Q: What does HSE06 ΔSCF on r2SCAN+rVV10 geometries give for a surface Zr atom (bonded to H and 6 O; 0.8 Å below the adsorbate-free surface's top heavy atom) beside reacted SiH4 (split into SiH3 (on O) and H (on Zr)) on clean (-111) face of ZrO2 in the monoclinic phase (coverage 0.75 per nm²) (remark: its lab check passed, but had no case like this; other products may be lower; less sure for a transition metal in a compound)?
A: The Zr 3d5/2 binding energy shift relative to the substrate peak is -0.61 eV.